With HSE06 hybrid DFT, we obtain for a hydrogen interstitial defect adjacent to niobium replacing zirconium in m-ZrO2 (charge -1, spin 1/2, about C1 symmetry, nucleus: Nb with 1 H at 1.77 Å and 7 O at 2.08 to 2.34 Å, part of the defect and with the most spin) (remark: not checked against measurements) a ⁹³Nb quadrupolar coupling constant (C_Q) of -48.4 MHz and a quadrupolar asymmetry parameter η_Q of 0.79.
Calculations on niobium replacing magnesium in periclase (MgO) (charge +1, spin 1, about D4h symmetry, nucleus: Nb with 6 O at 2.11 to 2.18 Å, part of the defect and with the most spin) with r²SCAN on HSE06 geometries (remark: not checked against measurements) yield a ⁹³Nb quadrupolar coupling constant (C_Q) of 53.4 MHz.
Calculations on Nb on Si's site in β-Si3N4 in P63/m (charge -1, spin 1, about Cs symmetry, nucleus: Nb with 5 N at 1.96 to 2.60 Å, part of the defect and with the most spin) with r²SCAN on HSE06 geometries (remark: not checked against measurements) yield a ⁹³Nb quadrupolar coupling constant (C_Q) of 36.7 MHz.
Calculations on a nitrogen interstitial defect adjacent to niobium replacing hafnium in monoclinic HfO2 (charge -1, spin 1/2, about C1 symmetry, nucleus: Nb with 7 O at 2.00 to 2.33 Å and 1 N at 2.10 Å, part of the defect and with the most spin) with PBEsol on HSE06 geometries (remark: not checked against measurements; this charge is never the stable one) yield a ⁹³Nb quadrupolar coupling constant (C_Q) of 64.1 MHz.
Calculations on niobium replacing aluminum in sapphire (Al2O3) (charge -1, spin 3/2, about C3 symmetry, nucleus: Nb with 6 O at 2.11 to 2.16 Å, part of the defect and with the most spin) with HSE06 hybrid DFT (remark: not checked against measurements) yield a ⁹³Nb quadrupolar coupling constant (C_Q) of -14.9 MHz and a quadrupolar asymmetry parameter η_Q of 0.00.